Computed values

InGa3Sb3As [Pmm2, #25], +1.5% uniaxial strain along [100] | MACE-MPA-0 (machine-learned potential) (remark: without LO-TO splitting) | highest-frequency Γ mode without LO–TO splitting: 216 1/cm